Calculated properties

C6H8Br2N2Ni (P2/c, monoclinic), constrained to the C6H8Cl2N2Ni lattice by LDA → electron effective mass 1.73 m_e